SnZnO2 (space group P4/nmm) was studied in GGA-PBEsol, where its calculated Eg (direct) equals 1.447 eV.

In2O3 (indium(III) oxide) (space group No. 167) (same cell size and shape as Ti2O3) was studied in HSE03, where its calculated Eg (direct) equals 4.035 eV. In the lab, unstrained In2O3 (Ia-3) shows a band gap of 2.89 eV.

Cd2ZnS2Se (space group Imm2) (+2% uniaxial strain along [100]) was studied in GLLB-SC, where its calculated Eg (direct) equals 2.264 eV.

Within HSE06@PBE, HfZrO4 (HZO) (space group No. 65) (-1.6% uniaxial strain parallel to [001]) is found to have a calculated Eg (direct) of 5.593 eV.